transition-state theory on rev-vdW-DF2//r²SCAN+rVV10 (no better than guessing on published processes) gives the initial uptake of tricarbonyl(trimethylenemethane)ruthenium after the inhibitor aniline (100 Pa; a full layer wherever it stays) on bare Ru(0001) versus amorphous Si3N4 with 4.3 F and 4.3 NH per nm² (precursor at 10 Pa) (remark: this method missed its lab check on sticking probabilities; first steps on ideal surfaces, not a film's selectivity; one patch of a glass that a learned potential made; the limits are for a further step that takes 1 s or no time; the slab has a lower form; this approach missed its lab check on selectivity; uptake on Ru(0001) may be too high; uptake on fluorinated Si3N4 may be too low) a lower limit of log10 of the uptake rate on Ru(0001) over that on fluorinated Si3N4 (250 °C) of 13.3, a lower limit of log10 of the uptake rate on Ru(0001) over that on fluorinated Si3N4 (350 °C) of 11.9, a upper limit of log10 of the uptake rate on Ru(0001) over that on fluorinated Si3N4 (250 °C) of 16.2 and a upper limit of log10 of the uptake rate on Ru(0001) over that on fluorinated Si3N4 (350 °C) of 15.1.